DFT results

Crystal & Symmetry & Functional & Density [g/cm³] & Energy above competing phases [meV/atom] & Cohesive energy [eV/atom] \\
\hline
ordered Mg$_{0.75}$Zn$_{0.25}$O & I4/mmm & r2SCAN & 4.46 & 22 & 4.86 \\
ordered Ga$_{0.25}$Al$_{0.75}$N & I-42m & r2SCAN & 4.03 & 19 & 5.46 \\